{"formula": "BiSbTe3", "sg": "R3m, No. 160", "case": "neutral vacancy on the antimony sublattice", "xc": "r²SCAN+rVV10", "change in net spin moment caused by a single vacancy [μB]": 0.00}
{"formula": "layered perovskite SRO214", "case": "neutral vacancy on the oxygen sublattice", "xc": "DFT-r2SCAN", "change in net spin moment caused by a single vacancy [μB]": 0.85}
{"formula": "K4As2Se5", "sg": "P21/c, No. 14", "case": "neutral vacancy on the selenium sublattice", "xc": "DFT-r2SCAN", "change in net spin moment caused by a single vacancy [μB]": 0.00}
{"formula": "MgMnSi2O6", "sg": "C2/c, No. 15", "case": "neutral vacancy on the oxygen sublattice", "xc": "r²SCAN+U", "change in net spin moment caused by a single vacancy [μB]": 0.00}
{"formula": "HgCd2O3", "sg": "R-3m", "case": "neutral Cd vacancy", "xc": "DFT-r2SCAN", "change in net spin moment caused by a single vacancy [μB]": 1.94}
{"formula": "Sc6Ru7Ga16", "sg": "Fm-3m, No. 225", "case": "neutral vacancy on the gallium sublattice", "xc": "DFT-r2SCAN", "change in net spin moment caused by a single vacancy [μB]": 0.00}
{"formula": "SbSe2", "sg": "C2/m", "case": "neutral Sb vacancy", "xc": "r²SCAN+rVV10", "change in net spin moment caused by a single vacancy [μB]": 0.00}
{"formula": "kappa-phase Hf9Mo4S", "case": "neutral vacancy on the sulfur sublattice", "xc": "DFT-r2SCAN", "change in net spin moment caused by a single vacancy [μB]": 0.00}
{"formula": "RbAg2SbS4", "sg": "P3221, No. 154", "case": "neutral vacancy on the sulfur sublattice", "xc": "DFT-r2SCAN", "change in net spin moment caused by a single vacancy [μB]": 0.00}
{"formula": "chalcopyrite CuGaSe2", "sg": "I-42d", "case": "neutral Cu vacancy", "xc": "DFT-r2SCAN", "change in net spin moment caused by a single vacancy [μB]": 0.00}
{"formula": "hexagonal magnesium boronitride", "case": "neutral vacancy on the magnesium sublattice", "xc": "DFT-r2SCAN", "change in net spin moment caused by a single vacancy [μB]": 1.99}
{"formula": "Fe5Si3", "sg": "P63/mcm", "case": "neutral Fe vacancy", "xc": "DFT-r2SCAN", "change in net spin moment caused by a single vacancy [μB]": 2.16}
{"formula": "SrPdIn6", "sg": "P4/mmm, No. 123", "case": "neutral vacancy on the indium sublattice", "xc": "DFT-r2SCAN", "change in net spin moment caused by a single vacancy [μB]": 0.00}
{"formula": "Ti3N2", "sg": "R-3c, No. 167", "case": "neutral vacancy on the nitrogen sublattice", "xc": "DFT-r2SCAN", "change in net spin moment caused by a single vacancy [μB]": 0.00}
{"formula": "V4AlC3 MAX phase", "sg": "P63/mmc", "case": "neutral Al vacancy", "xc": "DFT-r2SCAN", "change in net spin moment caused by a single vacancy [μB]": 0.00}
{"formula": "ordered PbTe0.5S0.5", "sg": "R-3m, No. 166", "case": "neutral vacancy on the sulfur sublattice", "xc": "DFT-r2SCAN", "change in net spin moment caused by a single vacancy [μB]": 0.00}
{"formula": "Hf2ZrN2", "sg": "R-3m, No. 166", "case": "neutral vacancy on the nitrogen sublattice", "xc": "DFT-r2SCAN", "change in net spin moment caused by a single vacancy [μB]": 0.00}
{"formula": "Nb2AlB6", "sg": "P6/mmm, No. 191", "case": "neutral vacancy on the niobium sublattice", "xc": "DFT-r2SCAN", "change in net spin moment caused by a single vacancy [μB]": 0.00}
{"formula": "BaAgBi", "sg": "P63/mmc, No. 194", "case": "neutral vacancy on the bismuth sublattice", "xc": "r²SCAN+rVV10", "change in net spin moment caused by a single vacancy [μB]": 0.00}
{"formula": "aluminium tantalate (AlTaO4)", "sg": "Cmmm, No. 65", "case": "neutral vacancy on the oxygen sublattice", "xc": "DFT-r2SCAN", "change in net spin moment caused by a single vacancy [μB]": 0.85}
{"formula": "hexagonal cadmium(II) telluride", "case": "neutral vacancy on the cadmium sublattice", "xc": "r²SCAN+rVV10", "change in net spin moment caused by a single vacancy [μB]": 0.00}
{"formula": "W3TeO12", "sg": "P1", "case": "neutral Te vacancy", "xc": "r²SCAN+rVV10", "change in net spin moment caused by a single vacancy [μB]": 0.00}
{"formula": "sinoite (disilicon dinitride oxide)", "case": "neutral vacancy on the nitrogen sublattice", "xc": "DFT-r2SCAN", "change in net spin moment caused by a single vacancy [μB]": 1}
{"formula": "Ga3SiCN3", "sg": "Pm, No. 6", "case": "neutral vacancy on the gallium sublattice", "xc": "DFT-r2SCAN", "change in net spin moment caused by a single vacancy [μB]": 3}
{"formula": "ZnGa2GeN4", "sg": "I-42m, No. 121", "case": "neutral vacancy on the gallium sublattice", "xc": "DFT-r2SCAN", "change in net spin moment caused by a single vacancy [μB]": 3}
{"formula": "Pt3Sn2Sb4", "sg": "Pm", "case": "neutral Sb vacancy", "xc": "DFT-r2SCAN", "change in net spin moment caused by a single vacancy [μB]": 0.00}
{"formula": "IrVO5", "sg": "C2/c", "case": "neutral V vacancy", "xc": "r²SCAN+U", "change in net spin moment caused by a single vacancy [μB]": 0.35}
{"formula": "nickel orthogermanate (Ni2GeO4)", "sg": "Fd-3m, No. 227", "case": "neutral vacancy on the nickel sublattice", "xc": "DFT-r2SCAN", "change in net spin moment caused by a single vacancy [μB]": 0.40}
{"formula": "Zr2ZnN", "sg": "Cmcm, No. 63", "case": "neutral vacancy on the zinc sublattice", "xc": "DFT-r2SCAN", "change in net spin moment caused by a single vacancy [μB]": 0.00}
{"formula": "Ti4Ni4Si7", "sg": "I4/mmm", "case": "neutral Ti vacancy", "xc": "DFT-r2SCAN", "change in net spin moment caused by a single vacancy [μB]": 0.00}
{"formula": "Ta4Nb2C5", "sg": "C2/m, No. 12", "case": "neutral vacancy on the tantalum sublattice", "xc": "DFT-r2SCAN", "change in net spin moment caused by a single vacancy [μB]": 0.00}
{"formula": "Ga5As3Se3", "sg": "Pmm2", "case": "neutral Se vacancy", "xc": "DFT-r2SCAN", "change in net spin moment caused by a single vacancy [μB]": 0.00}